First-principles data

orthorhombic YCoGe$_{2}$ (Cmcm), r2SCAN cell and atomic positions, with b > a > c by r2SCAN with spin–orbit coupling → mean Fermi velocity v$_{F}$ 5.92 ×10⁵ m/s
orthorhombic LuNiC$_{2}$ (Amm2), r2SCAN-relaxed structure, a < b < c by PBEsol (remark: the lattice has imaginary phonons at 295 K in one or more functionals) → mean Fermi velocity v$_{F}$ 4.56 ×10⁵ m/s
cubic PtSbS (P2$_{1}$3), r²SCAN geometry by PBEsol → mean Fermi velocity v$_{F}$ 3.83 ×10⁵ m/s
cubic Li$_{2}$RhAl (F-43m), r²SCAN geometry by PBEsol → mean Fermi velocity v$_{F}$ 8.32 ×10⁵ m/s